Calculated properties

## ZnBa2Si2O7 (space group No. 15), (001) slab, O termination above Ba and SiO, from the bulk band edges
r2SCAN results
CBM depth below vacuum: 1.5 eV

## Ba2FeGe2O7 (space group P-421m), (101) surface, ending in O over Ba, 2 O, Ge and FeO, from the bulk band edges
HSE06 results
E_vac − E_VBM: 4.0 eV

## HfZrO4 (space group Pc), Y on Hf's site next to Y on Zr's site, an ordered alloy
PBE0 results
remark: the host may rearrange around Y_Hf–Y_Zr(+2); the host may rearrange around Y_Hf–Y_Zr(+1)
charge-state transition level (2+/+) referenced to the VBM: 0.82 eV

## NbMn2Se6 (space group No. 12)
r2SCAN+rVV10 results
exfoliation energy (E_exf): 22.3 meV/Å²
per-atom exfoliation energy: 82 meV/atom
N(EF) of the monolayer: 0.32 per eV per atom
Φ_monolayer: 5.19 eV
net magnetic moment of the monolayer: 6.66 μB per formula unit

## zincblende GaSb, Be_i diffusion, doubly positive
CCSD(T) embedded in RPA+ results
remark: r2SCAN's barrier changed by +0.40 eV from the smaller supercell to the larger, so it may not be converged in the cell's size; The region's orbitals weren't clearly set apart from the rest in both structures, so the two regions may not be alike
migration energy for three-dimensional diffusion: 0.33 eV

## Al5C3N (space group No. 186), (11-20) slab, Al5C3N termination above Al5C3N
r2SCAN results
N surface-atom displacement along the outward normal, referenced to the slab center: -0.33 angstrom

## BaGaBO3F2 (space group No. 176), Ga-site Mg (Mg_Ga)
r2SCAN with HSE06 band edges results
remark: further charges may be stable
charge-state transition level (0/-) referenced to the VBM: 2.13 eV
charge-state transition level (0/-) under the CBM: 5.08 eV

## molybdenite (MoS2) (space group No. 194), H–Re defect pair (H_i–Re_Mo)
HSE06 results
remark: the donor level of Re_Mo is probably too deep
Eb (Re_Mo^{+} + H_i^{+} ⇌ (Re_Mo–H_i)^{2+}, isolated defects minus complex): -0.51 eV
Eb (Re_Mo^{0} + H_i^{0} ⇌ (Re_Mo–H_i)^{0}, isolated defects minus complex): 0.77 eV